DFT (r2SCAN) run on added Ru atom in a-Al2SiO5, charge -1 e, most stable site in each amorphous cell, cell-averaged (remark: a learned potential made the glass) finished: QTAIM charge of Ru = -0.46 e, total magnetization = 1 Bohr magnetons
r²SCAN+rVV10 run on layered hexagonal GaN co-doped with 4.17 cat% Mg and 2.08 cat% Nb, held flat, stress-free, Ga45Mg2NbN48 SQS supercell, one configuration finished: effective coordination number of gallium = 3.5, average bond length lav of Ga = 1.941 angstrom, effective coordination number of magnesium = 4.0, average bond length lav of Mg = 2.063 angstrom, effective coordination number of niobium = 4.0, average bond length lav of Nb = 1.972 angstrom
optB88-vdW//rev-vdW-DF2 run on splitting of adsorbed C2H2 into adsorbed CHC and one hydrogen adatom on the silicon-terminated (10-11) plane of hexagonal MoSi2 (remark: not checked against measurements) finished: energy change of the surface reaction, each species adsorbed on its own = 0.10 eV
hybrid DFT (HSE06) run on rutile SnO2 [P42/mnm], Si on Sn's site, neutral finished: smallest eigenvalue of the on-site force-constant matrix of Si = 13.3 eV/Å², on-site force constant of Si along the intermediate principal axis = 18.9 eV/Å², Si self-force constant along the stiffest principal axis = 24.8 eV/Å²
DD-PBE0 on HSE06 geometries run on beta-Si3N4, P substitutional on Si, charge 0, spin 1/2, about C1 symmetry, nucleus: Si with 4 N at 1.73 to 1.79 Å, 2.59 Å from the atom with the most spin (remark: this charge is never the stable one) finished: Voronoi spin population of the atom = 0.112 electrons
optB88-vdW//rev-vdW-DF2 run on the reaction Ti(NH)Br2* → Ti(NH)Br* + Br* on N/Ti-terminated TiN(100) (remark: this method puts whole depositions too far uphill) finished: energy change of the surface reaction, each species adsorbed on its own = 0.84 eV
HSE06//r²SCAN+rVV10 run on initially bare monoclinic HfO2 (-111) surface after exchanging 5.3 O nm⁻² for 2 Cl apiece, removal of one surface atom as HfCl4(g), 1.31 nm² surface cell (remark: not checked against measurements; a rebuilt layer, which a real surface needn't reach; an upper bound) finished: lowest-energy removal cost among the sites examined, any ligands taken off the surface = 0.51 eV
RPBE//rev-vdW-DF2 run on Ru(acac)2(CO) adsorbed on Ru(10-15), acac: acetylacetonate (remark: the same calculation in rev-vdW-DF2 missed its lab check) finished: formation energy relative to Ru(s), CH4(g), H2O(g) and H2(g) = 13.14 eV